cubic CsSnBr3 (space group Pm-3m, No. 221) | PBEsol | theoretical band-gap energy: 0.26 eV
MnGeO3 (space group R-3), on the lattice of MnSnO3 | AM05 | theoretical band-gap energy: 0.43 eV
SnWO5 (space group I4mm, No. 107) | HSE06@PBE | theoretical band-gap energy: 4.01 eV
Cu2ClBr (space group Amm2) | AM05 | theoretical band-gap energy: 0.29 eV